According to r²SCAN, intrinsic part, bands filled at 300 K, BiHf (No. 198) has a collinear spin Hall conductivity from r2SCAN with spins parallel to the spin current of 178 ħ/e S/cm and a spin Hall conductivity σSH from the r2SCAN meta-GGA of -772 ħ/e S/cm. At the r²SCAN, intrinsic part, bands filled at 300 K level, Bi₃In (No. 164) shows a collinear spin Hall conductivity from r2SCAN with spins parallel to the spin current of 468 ħ/e S/cm and a spin Hall conductivity σSH from the r2SCAN meta-GGA of 551 ħ/e S/cm. At the r²SCAN, intrinsic part, bands filled at 300 K level, Mg2IrAg (Fm-3m) shows a collinear spin Hall conductivity from r2SCAN with spins parallel to the spin current of 0 ħ/e S/cm and a spin Hall conductivity σSH from the r2SCAN meta-GGA of 998 ħ/e S/cm. According to r²SCAN, intrinsic part, bands filled at 300 K, BiThSb (No. 139) has a collinear spin Hall conductivity from r2SCAN with spins parallel to the spin current of 243 ħ/e S/cm and a spin Hall conductivity σSH from the r2SCAN meta-GGA of 111 ħ/e S/cm. According to r²SCAN, intrinsic part, bands filled at 300 K, Pt7Al3O6 (P3m1) has a collinear spin Hall conductivity from r2SCAN with spins parallel to the spin current of 494 ħ/e S/cm and a spin Hall conductivity σSH from the r2SCAN meta-GGA of 325 ħ/e S/cm. At the r²SCAN, intrinsic part, bands filled at 300 K level, Bi3Sb (Im-3m) shows a collinear spin Hall conductivity from r2SCAN with spins parallel to the spin current of 0 ħ/e S/cm and a spin Hall conductivity σSH from the r2SCAN meta-GGA of 551 ħ/e S/cm. According to r²SCAN, intrinsic part, bands filled at 300 K, TiTa10Nb3C7 (P3) has a collinear spin Hall conductivity from r2SCAN with spins parallel to the spin current of 226 ħ/e S/cm and a spin Hall conductivity σSH from the r2SCAN meta-GGA of -1282 ħ/e S/cm. At the r²SCAN, intrinsic part, bands filled at 300 K level, PbPa₂C (No. 164) (remark: without its moments) shows a collinear spin Hall conductivity from r2SCAN with spins parallel to the spin current of 263 ħ/e S/cm and a spin Hall conductivity σSH from the r2SCAN meta-GGA of 26 ħ/e S/cm.